Calculations on ZrSiC2 (space group P4/mmm) with DFT-PBEsol yield an elastic constant C13 of 109.6 GPa, an elastic constant C33 of 337.1 GPa, an elastic constant C44 of 99.50 GPa, a Drude plasma energy (mean over directions) of 5.393 eV, a Drude plasma energy (in the basal plane) of 5.008 eV and a Drude plasma energy (along c) of 6.091 eV. Calculations on YInSc2Al2N6 (space group C2) (uniaxially strained by -1.6% along [010]) with PET-OMAD-S (machine-learned potential) yield a volume of 11.0 Å³/atom. Calculations on HfZrNbN3 (space group P3m1) with DFT (r2SCAN) yield a density of states within about 0.2 eV of the Fermi level of 0.345 states/eV per atom. Calculations on Ba2BiTaO6 (space group Pmm2) with DFT-PBE yield a hole mass (harmonic mean over directions) of 1.024 m_e. Calculations on PtCoNi2Si4 (space group Pm) with DFT-PBEsol yield a density of 8.039 g/cm³, a mean distance to the nearest neighbour of 2.288 Å, a lattice constant a of 5.194 Å, a lattice constant b of 3.364 Å, a lattice constant c of 5.720 Å and a β of the conventional cell of 90.33 °. Calculations on AgLiTaNbO6 (space group R3) (uniaxially strained by -1% along [0001]) with MACE-MPA-0 (machine-learned potential) yield an energy relative to the unstrained cell of 0.553 meV/atom and a uniaxial stress, positive in tension of -1.476 GPa. Calculations on La2NiCuSb4 (space group P-4m2) with DFT-PBEsol yield an energy of formation of -0.77 eV/atom. With RPBE, we obtain for Cd4AlVO8 (space group P2/m) a mean electron mass of 0.48 m_e. With DFT (r2SCAN), we obtain for W2MoN3 (space group Imm2) a volume of 10.2 Å³/atom. Calculations on YAl3N4 (space group Pm-3m) with DFT (r2SCAN) yield an energy of formation of -1.08 eV/atom. With DFT-PBE, we obtain for Mg2GeSnO6 (space group Cc) ((100) plane strained biaxially by +0.5%) a computed smallest direct gap of 2.122 eV. With MACE-MPA-0 (machine-learned potential), we obtain for ordered AlSe0.25S0.75 (space group P-3m1) (P-3m1 ordered phase, 17% dissimilar pairs) (remark: doubtful: it includes the strain energy of another functional's geometry) an energy relative to the P3m1 order of 0.395 meV/atom. Calculations on ordered Al0.75In0.25N (space group Pm-3m) (pressurized to 9 GPa) with DFT-PBE yield a mean electronic relative permittivity of 5.777. Calculations on Zn2SSe (space group F-43m) with DFT-PBE yield a density of 4.593 g/cm³, a mean distance to the nearest neighbour of 2.396 Å and a lattice constant a of 11.18 Å. Calculations on MgZn4S3Se2 (space group R3m) with DFT-PBEsol yield a volume of 21.1 Å³/atom. With SevenNet-l3i5 (machine-learned potential), we obtain for ordered Hf0.75Zr0.25Se2 (space group P-42m) a volume of 24.0 Å³/atom. Calculations on Hf2SnGeO8 (space group Immm) (-0.8% biaxial strain in the (001) plane) with MACE-MPA-0 (machine-learned potential) yield a volume of 11.8 Å³/atom. With EAM (force field), we obtain for B2 NiAl (space group Pm-3m) (-1.5% biaxial strain in the (001) plane) an energy relative to the unstrained cell of 1.871 meV/atom and a mean in-plane stress, positive in tension of -1.752 GPa. Calculations on ordered Sn0.5Si0.5O2 (space group Cmmm) (sheared by +1.8% between the [100] and [001] axes) with rigid-ion Morse (force field) (remark: without LO-TO splitting) yield a top optical phonon of 940 cm-1. Calculations on MoW3 (space group Fm-3m) (+1% biaxial strain in the (001) plane) with optB88-vdW (remark: doubtful: the k-mesh, or the interpolation on it, may be too coarse) yield a density of states within about 0.2 eV of the Fermi level of 0.517 states/eV per atom and a mean Fermi velocity of 5.067 10⁵ m/s. Calculations on Au3In (space group Pm-3m) with DFT-PBEsol (remark: doubtful) yield a mean Fermi velocity of 11.63 10⁵ m/s. Calculations on Ho2Co2Hg (space group P4/mbm) with DFT-PBE yield a lattice constant a of 7.086 Å and a lattice constant c of 3.878 Å. With MACE-MPA-0 (machine-learned potential), we obtain for PdFe2Pt4Ni5 (space group Pmm2) a shear modulus (Hill average) of 85.34 GPa and a Young's modulus (Hill average) of 225.4 GPa. With PW91, we obtain for BaPdZnAs2 (space group C2/m) (remark: doubtful: it includes the strain energy of another functional's geometry) an energy of formation of -0.67 eV/atom.